Simulation summary

Q: What does DFT-PBEsol give for Sb on the S site in RbLiS (P4/nmm) (substituted fraction x = 1/8)?
A: The ΔE_sub is 3.45 eV.

Q: What does DFT-PBEsol give for a neutral Mo vacancy (next to 3 S and 3 Se) in a sheet of Mo3S4Se2 (27-atom supercell)?
A: The calculated largest E_g near the Fermi energy is 0.769 eV and the calculated electronic gap between occupied and empty levels is 0.033 eV.

Q: What does DFT (LDA) give for the (110) facet of Mo2CoNi (Pmmm) (6.5 Å thick)?
A: The calculated electronic band gap is 0.00 eV.

Q: What does DFT (LDA) give for Ca2As5P (Cm)?
A: The electronic DOS in a window of about ±0.4 eV centered on the Fermi energy is 0.118 states/eV per atom.